VASP (PBE) and PyCCE gives NV⁻ in diamond at (+2, −2, −2)% strain, 1.1% ¹³C a contact coupling a of ¹³C at C1 of 85.8 MHz, a nuclear memories per centre of 0.331, a Ramsey time T2* of 2.30 µs and a Hahn-echo time T2 of 0.887 ms. VASP (HSE06) and PyCCE predicts that the singly negative NV centre in zinc-blende SiC with a lattice strain of (+1.2, +1.2, 0)% and a nuclear spin bath of 3% ¹³C and 0.58% ²⁹Si has a contact coupling a of ¹³C at C1 of 50.4 MHz, a nuclear memories per centre of 0.456 and a Ramsey time T2* of 2.42 µs. Our DFT code (PBE, 216 sites) and PyCCE gives the singly negative NV centre in zinc-blende SiC with a lattice strain of (+1, +1, +1)% and a nuclear spin bath of 3.55% ¹³C and 1.2% ²⁹Si a contact coupling a of ¹³C at C1 of 47.9 MHz, a nuclear memories per centre of 0.593 and a Ramsey time T2* of 0.944 µs.